Simulation summary

clean W(110), surface W atom (bonded to 10 W, and to 2 C and Ru of the adsorbate; level with the adsorbate-free surface's top heavy atom; one of 2 alike) beside intact adsorbed (benzene)(1,3-cyclohexadiene)ruthenium, coverage 0.88 per nm² / r2SCAN on r2SCAN+rVV10 geometries (remark: partly dissociated, with a bond stretched by over 18%) / ground-state QTAIM charge of W 0.34 e / Bader atomic charge q(W) in the core-hole final state, hole charge counted -0.27 e / range (max − min) of W 4f7/2 shifts over like atoms in the initial-state approximation 0.14 eV
clean Pt(111), W atom (in C5O5W; bonded to 5 C, and to 2 Pt of the surface) of the adsorbed product of the step W(CO)6 → W(CO)5* + CO*, coverage 0.94 per nm² / r2SCAN on r2SCAN+rVV10 geometries (remark: the program warned about the relaxation's electronic state; the product may have lower forms) / ground-state QTAIM charge of W 1.62 e / Bader atomic charge q(W) in the core-hole final state, hole charge counted 1.23 e / extra electrons in the adsorbate's Bader volumes with the core hole relative to the ground state (overestimate of charge transfer) 1.04